Crystal  Space group  Case  Functional  Remark  Classical activation energy for electron capture at charge +1, from the CC diagram [eV]
ZnGaInO4  #10  Co_Ga defect, with its cations ordered, net spin 3 μB at charge +1 and 4 μB at charge 0  DD-r2SCAN  the spin is unsure; such barriers missed their lab check, and real ones can be far lower  1.14